Simulation summary

Formula  Space group  Method  Mean Gd-site bond distance (CN = 6) [Å]
As2 Gd6 P3 Te1  C2/m, no. 12  GGA-PBEsol  2.894